With PBEsol on HSE06+D3(BJ) geometries, we obtain for an S vacancy with added 2 F (charge -1; spin moment 1 μB; 0.7 Å into the monolayer MoS2 from the interface; nearest its centre are F at 1.6 Å, S at 2.0 Å and O at 2.1 Å) in a stack of amorphous SiO2/monolayer MoS2 stack (remark: atoms' shifts narrowly missed their lab check; one small model of the interface; includes a wider rearrangement of the stack; atoms move off their sites) a S 2p ΔBE due to the defect (initial state, single atom, r = 2.0 Å from the defect centre) of -0.28 eV, an O 1s ΔBE due to the defect (initial state, single atom, r = 2.1 Å from the defect centre) of -1.51 eV, a Mo 3d ΔBE due to the defect (initial state, single atom, r = 2.6 Å from the defect centre) of -0.06 eV, a S 2p ΔBE due to the defect (initial state, single atom, r = 2.8 Å from the defect centre) of -0.30 eV, an O 1s ΔBE due to the defect (initial state, single atom, r = 2.8 Å from the defect centre) of -0.76 eV and a S 2p ΔBE due to the defect (initial state, single atom, r = 2.9 Å from the defect centre) of -0.30 eV.
Calculations on Cl on S's site with added H (charge 0; spin moment 2 μB; 0.5 Å into the monolayer MoS2 from the interface; nearest its centre are Cl at 1.3 Å, H at 1.3 Å and O at 1.9 Å) in a stack of amorphous HfO2/monolayer MoS2 stack with PBEsol on HSE06+D3(BJ) geometries (remark: atoms' shifts narrowly missed their lab check; one small model of the interface) yield a defect-induced initial-state S 2p binding-energy shift for one atom 4.2 Å from the defect center (lower-valued of 2 site types at that distance) of -0.32 eV, an initial-state S 2p BE shift due to the defect for the atom with the higher of 2 distinct values 4.2 Å from its center of -0.25 eV, an O 1s ΔBE due to the defect (initial state, single atom, r = 4.3 Å from the defect centre) of 0.23 eV, a S 2p ΔBE due to the defect (initial state, single atom, r = 4.4 Å from the defect centre) of -0.29 eV and an O 1s ΔBE due to the defect (initial state, single atom, r = 4.5 Å from the defect centre) of 0.16 eV.